Computed values

Task: estimate the optB86b-vdW result for the ordered Mo0.5W0.5Si2 (010) surface (No. 65) (11.7-Å-thick slab).
Answer: near-Fermi-level density of states (DOS, window half-width ≈ 0.2 eV) 0.386 states/eV per atom

Task: estimate the DFT (LDA) result for Cr3VB3C (No. 38).
Answer: near-Fermi-level density of states (DOS, window half-width ≈ 0.2 eV) 0.656 states/eV per atom

Q: What does DFT-PBE give for zinc-blende Sn0.5Ge0.5 (remark: doubtful)?
A: The near-Fermi-level density of states (DOS, window half-width ≈ 0.2 eV) is 0.055 states/eV per atom.

Task: estimate the DFT-PBEsol result for GeSb2Se4 (No. 166) (remark: doubtful).
Answer: near-Fermi-level density of states (DOS, window half-width ≈ 0.2 eV) 0.340 states/eV per atom